Formula, Symmetry, Case, Method, Heat of solution of oxygen on the nitrogen sublattice [eV], N-site substitutional solution enthalpy of O at solute saturation [eV], Misfit volume of substitutional oxygen on the nitrogen sublattice [Å³]
η-N3Ta2, "Pnma, orthorhombic", dilute O solute, r2SCAN, -3.84, -0.02, 0.5
Zr2GaN, P63/mmc, dilute O solute, r2SCAN, -4.43, 0.89, -0.8